rev-vdW-DF2 gives Zn(acac) adsorbed on Co(0001) (acac: acetylacetonate) (remark: some starts fell apart, so it may be short-lived) a minimum adsorbate–surface Zn–Co distance of 2.48 Å, a minimum adsorbate–surface O–Co distance of 2.11 Å, a longest C-C bond length in the adsorbate of 1.51 Å, a maximum Zn–O bond distance in the adsorbate of 2.17 Å and a length of the C–O bond in the adsorbed state of 1.29 Å.